{"formula": "Zn2MgSrGe2", "case": "thin film exposing the (11-20) face, approximately 9 Å thick, indexed in the unit cell of the ordered structure", "xc": "PBEsol", "work function φ [eV]": 3.33}
{"formula": "ZnPd2Fe", "case": "thin film exposing the (110) face, approx. thickness 8 Å, Ag instead of the outermost Zn", "xc": "PBEsol", "work function φ [eV]": 4.76}
{"formula": "Ta", "sg": "Im-3m", "case": "(001) surface, 11.5 Å film", "xc": "r2SCAN+SOC", "work function φ [eV]": 3.83, "experiment": "work function = 4.15 eV (single crystal, (001) face)"}
{"formula": "W2NbZrN4", "sg": "#187", "case": "(11-20)-oriented surface, 4.4 Å thin film", "xc": "r2SCAN+SOC", "work function φ [eV]": 3.85}
{"formula": "SnNi2BaSb", "sg": "#129", "case": "(100)-oriented surface, 4.5 Å thin film", "xc": "HSE06", "work function φ [eV]": 3.43}
{"formula": "AuCu2In4", "case": "(100) film, about 11 Å thick (on the ordered crystal's own axes)", "xc": "PBEsol", "work function φ [eV]": 4.24}
{"formula": "PtRh2Mn3", "sg": "#164", "case": "(10-10)-oriented surface, 3.7 Å thin film", "xc": "vdW-DF2", "work function φ [eV]": 4.32}
{"formula": "La2MgCa", "sg": "#123", "case": "(110)-oriented surface, 5.7 Å thin film", "xc": "HSE03+SOC", "work function φ [eV]": 3.06}
{"formula": "IrMgP", "sg": "#14", "case": "(010)-oriented surface, 10.3 Å thin film", "xc": "HSE06", "work function φ [eV]": 4.49}
{"formula": "CuIr", "sg": "#12", "case": "(100)-oriented surface, 4.3 Å thin film", "xc": "LDA", "work function φ [eV]": 5.58}
{"formula": "CoNi3", "sg": "R-3m", "case": "(10-10) surface, 6.4 Å film", "xc": "r2SCAN", "work function φ [eV]": 4.62}
{"formula": "PdNiIn3", "sg": "P-3m1", "case": "(11-20) surface, 6.7 Å film", "xc": "HSE06", "work function φ [eV]": 4.35}
{"formula": "PdCo2Ti2", "sg": "#127", "case": "(101)-oriented surface, 9.3 Å thin film", "xc": "HSE12s", "work function φ [eV]": 3.78}
{"formula": "AlPt2ScCa", "sg": "#119", "case": "(100)-oriented surface, 6.2 Å thin film", "xc": "HSEsol", "work function φ [eV]": 3.56}
{"formula": "Ag7Pd2", "sg": "#162", "case": "(0001)-oriented surface, 20.8 Å thin film", "xc": "HSE06", "remark": "doubtful", "work function φ [eV]": 4.30}
{"formula": "Bi2NbCaO8", "sg": "#65", "case": "(010)-oriented surface, 10.7 Å thin film", "xc": "PBEsol", "work function φ [eV]": 6.08}
{"formula": "Hf8C2N3", "sg": "#12", "case": "(110)-oriented surface, 11.0 Å thin film", "xc": "LDA", "work function φ [eV]": 2.94}
{"formula": "ZnPtHfMg", "sg": "#216", "case": "(110)-oriented surface, 9.1 Å thin film", "xc": "SCAN+rVV10", "work function φ [eV]": 4.29}
{"formula": "PdRhScMg", "case": "thin film exposing the (110) face, approx. thickness 11 Å, Ag instead of the outermost Mg", "xc": "PBEsol", "work function φ [eV]": 4.21}
{"formula": "ScPdGa", "sg": "P-6m2", "case": "(11-20) surface, 6.5 Å film", "xc": "HSE06", "work function φ [eV]": 4.37}
{"formula": "Sn3TaS4Se4", "sg": "#6", "case": "two-dimensional (2D) nanosheet, 1 layer thick", "xc": "HISS", "remark": "doubtful", "work function φ [eV]": 5.54}
{"formula": "Zn2Hf3", "sg": "#123", "case": "(101)-oriented surface, 12.7 Å thin film", "xc": "PBEsol", "work function φ [eV]": 4.06}
{"formula": "AgPt", "sg": "#59", "case": "(010)-oriented surface, 4.7 Å thin film", "xc": "rMS-RPBEl", "work function φ [eV]": 5.11}
{"formula": "In5Ir2", "sg": "#15", "case": "(001)-oriented surface, 7.6 Å thin film", "xc": "PBEsol", "work function φ [eV]": 4.20}